Computed values

[HISS] Hf_In-H complex near the a-HfO2/a-In2O3 interface, a-In2O3 side of interface 1, d = 3.0 Å (remark: one site in one model; shallow levels aren't counted; includes a wider rearrangement of the stack): stable charge with the Fermi level at the VBM of amorphous In2O3 = 4 e, stable charge with the Fermi level at the CBM of amorphous In2O3 = 2 e